| compound | symmetry | method | result |
|---|---|---|---|
| AuGe4 | No. 68 | DFT-r2SCAN | mass per unit volume 8.51 g/cc; energy above the convex hull of competing phases 279 meV per atom; atomisation energy per atom 3.51 eV per atom; density of states at the Fermi energy 0.39 per eV per atom |
| La2O2Te | P-3m1 | r2SCAN+rVV10 | mass per unit volume 6.49 g/cc; energy above the convex hull of competing phases 115 meV per atom; atomisation energy per atom 6.56 eV per atom |
| ScFeCo2 | No. 225 | DFT-r2SCAN | mass per unit volume 6.84 g/cc; energy above the convex hull of competing phases 72 meV per atom; atomisation energy per atom 4.73 eV per atom; density of states at the Fermi energy 0.26 per eV per atom |
| SnTe5 | C2 | r2SCAN+rVV10 | mass per unit volume 6.53 g/cc; energy above the convex hull of competing phases 60 meV per atom; atomisation energy per atom 2.70 eV per atom; density of states at the Fermi energy 0.47 per eV per atom |
| Ca3Pd2Ga2 | Pbcm | DFT-r2SCAN | mass per unit volume 4.97 g/cc; energy above the convex hull of competing phases -21 meV per atom; atomisation energy per atom 3.62 eV per atom; density of states at the Fermi energy 0.41 per eV per atom |
| Zn3Te2Se | Cc | r2SCAN+rVV10 | mass per unit volume 5.62 g/cc; energy above the convex hull of competing phases 13 meV per atom; atomisation energy per atom 2.75 eV per atom |
| Sc7Ga2Te2 | No. 44 | r2SCAN+rVV10 | mass per unit volume 4.75 g/cc; energy above the convex hull of competing phases 20 meV per atom; atomisation energy per atom 4.50 eV per atom; density of states at the Fermi energy 0.59 per eV per atom |
| Tl2Cu2ZrTe4 | No. 21 | r2SCAN+rVV10 | mass per unit volume 7.20 g/cc; energy above the convex hull of competing phases 44 meV per atom; atomisation energy per atom 3.70 eV per atom |